When Ag2LiScCl6 (Fm-3m) (at 3 GPa) is calculated with PBE, the hole mass (harmonic mean over directions) is 1.317 m_e.
We ran PBE on B$_{3}$As$_{3}$N$_{8}$ (Pm, #6) and found that its volume is 10.0 Å³ per atom.
We ran PBEsol on RuIrGeSi (P4mm, #99) and found that its bulk modulus is 241 GPa.
We ran PBE on SnSi2O6 (C2) (-0.8% biaxial strain in the (001) plane) and found that its mean electron effective mass is 0.57 electron masses.
We ran PET-MAD-S 1.6 (machine-learned potential) on Pd$_{2}$GeBi (Cm, #8) (+0.5% axial strain in the [100] direction) and found that its volume is 19.5 Å³ per atom.
When Al$_{2}$AsN (P4/mmm, #123) is calculated with PBE+D3(BJ), the volume is 13.5 Å³ per atom.
We ran r2SCAN+rVV10 on InGaNAs (Pm, #6) (-1% axial strain in the [010] direction) and found that its density of states within about 0.2 eV of the Fermi level is 0.095 states/eV per atom.
When a 2D slab of ordered Sn$_{0.5}$Ge$_{0.5}$Te (biaxial in-plane strain ε = +1%) is calculated with LDA, the calculated smallest direct gap is 0.771 eV.